First-principles data

With r2SCAN+rVV10, we obtain for LaVSb3 (space group Pbcm) a largest spin moment within a sphere of 2.05 μB, a mean spin splitting in the top 1 eV of filled states of 0.051 eV, a mean spin splitting in the bottom 1 eV of empty states of 0.085 eV and a largest spin polarisation of a current of 8 %. With r2SCAN, we obtain for TiVW (space group P4/nmm, no. 129) a mean Bader charge (Ti) of 0.86 e, a mean Bader charge (V) of 0.54 e and a mean Bader charge (W) of -1.40 e. With r2SCAN, we obtain for Al2AmCmO6 (space group Imm2) an electron mass (along b) of 2.1 m_e, an electron mass (along c) of 5.3 m_e and an electron mass (along a) of 5.7 m_e. Calculations on AcFeSbO6 (space group P-31c) with r2SCAN+U yield a nearest neighbours (Fe–O) of 1.95 Å, a nearest neighbours (Sb–O) of 1.98 Å and a nearest neighbours (Ac–O) of 2.54 Å. With r2SCAN, we obtain for Sr4PbPt4O11 (space group P-1) a bulk over shear modulus of 2.06, a longitudinal sound speed of 4.25 km/s, a transverse sound speed of 2.31 km/s, a mean sound speed of 2.57 km/s, a Debye temperature of 315 K and a minimum lattice thermal conductivity of 0.83 W/(m K). Calculations on Ba$_{2}$SrMg$_{3}$ (space group P4/mmm, no. 123) with r2SCAN yield a mean Bader basin volume (Ba) of 36.5 Å³, a mean Bader basin volume (Sr) of 26.1 Å³ and a mean Bader basin volume (Mg) of 47.4 Å³. Calculations on CuAuGa$_{2}$S$_{4}$ (space group I-4, no. 82) with r2SCAN yield a nearest neighbours (Ga–S) of 2.29 Å, a nearest neighbours (Cu–S) of 2.31 Å and a nearest neighbours (Au–S) of 2.49 Å. With r2SCAN, we obtain for Pr$_{2}$CBr (space group P6$_{3}$/mmc, no. 194) an interband ε2 (3 eV) of 7.3 and an interband ε2 (5 eV) of 5.6. Calculations on SrGa$_{2}$Al$_{2}$ (space group I4/mmm, no. 139) with r2SCAN yield an interband ε2 (0.5 eV) of 25, an interband ε2 (0.75 eV) of 19, an interband ε2 (1 eV) of 20, an interband ε2 (1.25 eV) of 22, an interband ε2 (1.5 eV) of 19 and an interband ε2 (2 eV) of 29. Calculations on TaMoRhPt (space group Pmmm, no. 47) with r2SCAN yield an interband ε2 (3 eV) of 21 and an interband ε2 (5 eV) of 14. Calculations on Y$_{2}$Pd$_{2}$Sn (space group Cmmm, no. 65) with r2SCAN yield a resistivity times mean free path along worst axis of 25.9 ×10⁻¹⁶ Ω m². With r2SCAN, we obtain for MnZr$_{5}$N$_{6}$ (space group C2/m, no. 12) a magnetic moment of 0.00 μB/atom.